Simulation summary

Q: What does rVV10 give for monoclinic C8H12 (space group C2/c) (at p = 2 GPa)?
A: The lowest optical phonon at the zone centre (negative if imaginary) is 86.08 cm⁻¹.

Q: What does vdW-DF2 give for rhombohedral PAt3 (space group R-3) (remark: doubtful: it relaxed to a cell whose proportions differ from the given one's by over 8%)?
A: The lowest optical phonon at the zone centre (negative if imaginary) is 18.20 cm⁻¹.

Task: estimate the PBEsol result for Al2TaN3O (space group Immm).
Answer: lowest optical phonon at the zone centre (negative if imaginary) -481.7 cm⁻¹

Q: What does PET-OMat-S (machine-learned potential) give for Sn3Zn2SeTe4 (space group R3m)?
A: The lowest optical phonon at the zone centre (negative if imaginary) is -34.21 cm⁻¹.

Q: What does PBEsol give for cubic NaBaCdBi (space group F-43m)?
A: The lowest optical phonon at the zone centre (negative if imaginary) is 53.18 cm⁻¹.

Q: What does MACE-MPA-0 (machine-learned potential) give for tetragonal Sr4MgTe5 (space group I4/mmm)?
A: The lowest optical phonon at the zone centre (negative if imaginary) is -118.4 cm⁻¹.

Q: What does SevenNet-0 (machine-learned potential) give for trigonal SrAlGeH (space group P3m1) ((10-10) in-plane biaxial strain of -1%)?
A: The lowest optical phonon at the zone centre (negative if imaginary) is 83.10 cm⁻¹.

Task: estimate the PBEsol result for Cu2InSn (space group Amm2).
Answer: lowest optical phonon at the zone centre (negative if imaginary) 84.54 cm⁻¹